{"formula": "K₂Zn(NH₂)₄", "sg": "P-1", "xc": "DFT (r2SCAN)", "elastic stiffness constant C44 [GPa]": 6.6, "elastic stiffness constant C55 [GPa]": 7.6, "elastic stiffness constant C66 [GPa]": 10.5, "elastic stiffness constant C14 [GPa]": -1.3, "elastic stiffness constant C15 [GPa]": -1.5, "elastic stiffness constant C16 [GPa]": 5.2}
{"formula": "Ba₂RhC₂", "sg": "P-3m1", "xc": "DFT (r2SCAN)", "unscreened Drude plasma frequency ħω_p [eV]": 3.18, "smallest principal Drude plasma energy ħω_p [eV]": 2.24, "energy of the lowest plasmon mode [eV]": 1.15, "transparency window width above the plasmon energy [eV]": 0.00, "total solar absorptance of an opaque surface [%]": 64, "light transmittance τv of a 10 nm layer [%]": 42}
{"formula": "FeZr2S4", "sg": "Cm", "xc": "r²SCAN shifted to the HSE06 gap", "principal refractive index at 589 nm (12° from b)": 2.40, "index of refraction at 589 nm for light polarized 50° from the c-axis": 2.74, "principal refractive index at 589 nm (22° from a)": 3.03}
{"formula": "NpCu₄Al₈", "sg": "I4/mmm", "xc": "DFT (r2SCAN)", "Fermi-level density of states [per eV per atom]": 0.23}